r2SCAN+rVV10 predicts that an N atom (bonded to 3 F, and to Hf of the surface) of intact adsorbed NF3 on fluorine-terminated m-HfO2(001) with a bridging F density of 7.6 nm⁻² (areal coverage of 0.95 per square nanometer) (remark: one of several forms of this termination; the surface is metastable, as it has a lower form; at best metastable, as a reacted form is lower) has a minimum N–F bond length of 1.36 angstrom, a maximum N–F bond length of 1.38 angstrom, a distance from adsorbate N to the bonded surface Hf atom of 2.63 angstrom and a height above the topmost non-hydrogen atom of the adsorbate-free surface of 1.3 angstrom.